Compound	System	Theory	Distance from the Cu atom to its nearest neighbour, Sb (charge 0) [Å]	Displacement of the Cu atom from the lattice site (charge 0) [Å]	Distance from the Cu atom to its nearest neighbour, Sb (charge -1) [Å]	Displacement of the Cu atom from the lattice site (charge -1) [Å]	Distance from the Cu atom to its nearest neighbour, Sb (charge -2) [Å]	Displacement of the Cu atom from the lattice site (charge -2) [Å]
GaSb (gallium antimonide)	copper at the gallium position	DD-RSH-CAM	2.50	0.05	2.51	0.06	2.52	0.06